crystal & space group & system & functional & remark & result \\
\hline
wurtzite AlN & P63mc & C on Al's site, net spin 0 μB at charge +1 and 1 μB at charge 0 & HISS & from an extrapolated curve; such values missed their lab check & relaxation energy (charge 0, from the geometry of charge +1) 3.09 eV \\
monoclinic HfO2 & - & sulfur incorporated on the oxygen sublattice adjacent to the hydrogen interstitial, O site surrounded by 3 Hf atoms averaging 2.08 Å away, m_tot(q = +1) = 0 μB, m_tot(q = 0) = 1 μB & HSE06 hybrid DFT & one charge is never the lowest (negative U); from an extrapolated curve; such values missed their lab check & relaxation energy (charge 0, from the geometry of charge +1) 0.75 eV; Huang Rhys factor (charge 0, from the geometry of charge +1) 20 \\